First-principles data

crystal  symmetry  system  theory  highest PBEsol+U+V on-site magnetic moment [μ_B]
NiSnS2Br2  R-3m, #166  element: Ni  PBEsol+U+V (U and V by linear response)  1.61